According to r²SCAN, the scandium titanium oxide Sc2TiO5 (space group Cmcm) (temperature: 300, carriers: holes, doping: 19) has a mobility of holes at 300 K by AMSET along the second-best axis of 14 cm²/(V s), a share of polar phonons in the pure crystal's scattering of holes at 300 K of 97 %, a rate at which polar phonons scatter holes in the pure crystal at 300 K of 52.6 per ps, a mobility with 10¹⁹ holes per cm³ at 300 K by AMSET of 20 cm²/(V s), a conductivity with 10¹⁹ holes per cm³ at 300 K by AMSET of 33 S/cm and a peak power factor with holes at 300 K by AMSET along the best axis of 24.9 μW/(cm K²).
At the r²SCAN level, the copper cadmium phosphide Cu2CdP8 (space group P21/c) (temperature: 300, carriers: holes, doping: 19) shows a mobility of holes at 300 K by AMSET along the second-best axis of 46 cm²/(V s), a share of polar phonons in the pure crystal's scattering of holes at 300 K of 94 %, a rate at which polar phonons scatter holes in the pure crystal at 300 K of 59.3 per ps, a mobility with 10¹⁹ holes per cm³ at 300 K by AMSET of 35 cm²/(V s), a conductivity with 10¹⁹ holes per cm³ at 300 K by AMSET of 55 S/cm and a peak power factor with holes at 300 K by AMSET along the best axis of 20.1 μW/(cm K²).